Within PBEsol, ordered Al-for-Ga substitution (1 per 8 Ga sites) in gallium arsenide (GaAs) (F-43m, cubic) (neutral Ga7AlAs8 supercell, space group F-43m, (111)[11-2] shear, all other stress components relaxed) is found to have a shear component of the Cauchy stress at an imposed shear strain of 1.4% of 0.48 GPa, a shear component of the Cauchy stress at an imposed shear strain of 3.5% of 1.15 GPa, a shear component of the Cauchy stress at an imposed shear strain of 7% of 2.17 GPa, a shear component of the Cauchy stress at an imposed shear strain of 10.5% of 3.02 GPa, a shear component of the Cauchy stress at an imposed shear strain of 14% of 3.73 GPa and a shear component of the Cauchy stress at an imposed shear strain of 17.5% of 4.29 GPa.

Re on Ga's site in wurtzite GaN (P63mc) (charge +1, spin 1/2, about Cs symmetry, nucleus: Ga with 4 N at 1.93 to 1.98 Å, 3.28 Å from the atom with the most spin, mean of 2 alike) was studied in DD-PBE0 on HSE06 geometries, where its e²qQ/h for ⁶⁹Ga equals 11.6 MHz and its N↑ − N↓ in the atom's Voronoi cell equals 0.007 electrons.

The recoil ejection of SiH from the surface of (0001) surface of 4H-SiC with every top-layer Si capped by a single H (13.21 eV center-of-mass recoil of SiH along the outward normal, with its Si atom 1.49 Å below the highest atom and 3 Si-C bonds to the substrate, cell area 0.98 nm², T = 0 K, one trajectory) was studied in r2SCAN molecular dynamics, where its force on SiH at 100.53 fs (positive back toward the surface) equals 0.09 eV/Å, its force on SiH at 124.87 fs (positive back toward the surface) equals 0.08 eV/Å and its force on SiH at 150.03 fs (positive back toward the surface) equals 0.05 eV/Å.

Within HSE06-D3(BJ)//r2SCAN+rVV10, the reaction O-H* + ZrBr4 → O-ZrBr3* + HBr (first ligand exchange) on hydroxylated m-HfO2(-111) with 2.3 terminal and 2.3 bridging OH per nm² (cell area 1.31 nm²) (remark: r2SCAN+rVV10 missed its lab check on barriers; a barrierless path may exist; a higher saddle may lie on the way; a lower path may exist; other bonds change too; the path ends above the lowest product, and the step's own rise may be far lower) is found to have an overall energy barrier including desorption (largest rise from any state to a subsequent one) of 1.88 eV.

an extra Cl atom in amorphous Ti35Si22N43 (in one cell, at the most stable site, with nearby atoms Ti 2.45, Ti 2.55, Ti 2.61, Ti 2.70 Å away) was studied in r2SCAN (remark: a most stable site has a host atom moved to another place, and a lower one may have been missed; a learned potential made the glass), where its ν_min of the three Cl modes (host fixed) equals 198 cm⁻¹, its Cl local vibrational mode (LVM) frequency (middle of three, fixed host) equals 240 cm⁻¹ and its highest of the three local vibrational mode (LVM) frequencies of Cl in the frozen host equals 293 cm⁻¹.

The band of the rock of GeH3 bonded to Ge (2 modes per cell) at the reacting site after the step Ge2H6(g) → Ge2H5* + H* (at the two atoms of one dimer (bare Ge and bare Ge)) on (001) face of silicon (2×1 structure, rest of the surface covered with H) (2.4 nm² surface cell) was studied in r2SCAN+rVV10 (remark: the product may have lower forms), where its lower end of the band's harmonic frequency range equals 448 cm⁻¹, its highest harmonic frequency in the band equals 471 cm⁻¹, its harmonic frequency (E ⊥ surface) equals 471 cm⁻¹ and its harmonic vibrational frequency (E ∥ surface) equals 453 cm⁻¹.

An In atom (bonded to 6 O at 2.09 to 2.53 Å) in amorphous indium gallium zinc oxide with an atomic ratio of In:Ga:Zn = 1:3:6 (defect-free, melt-quenched sample 5) was studied in HSE06 on r2SCAN geometries (remark: such values missed their lab check, which had only other elements; a learned potential made the glass), where its ¹¹⁵In NMR quadrupolar coupling parameter C_Q equals 288 MHz.

Within HISS, the aluminum–nitrogen complex (Al_{Ge}–N_{Ge}) in diamond-cubic germanium (Fd-3m, cubic) (spin state with total moment 0 μB for defect charge 0 and 1 μB for defect charge -1) (remark: one charge is never the lowest (negative U); such values missed their lab check) is found to have a relaxation energy in charge state 0, from the equilibrium geometry of charge state -1 of 0.59 eV, a Huang–Rhys factor on the q = 0 potential energy surface, starting from the q = -1 structure of 24, a ħω_eff, charge state q = 0, along the 0/-1 configuration coordinate of 25 meV and a ħω_eff, charge state q = -1, along the 0/-1 configuration coordinate of 13 meV.